Calculated properties

- Nb3As4 in Cm: r²SCAN+rVV10 net magnetic moment μ 0.00 μB per atom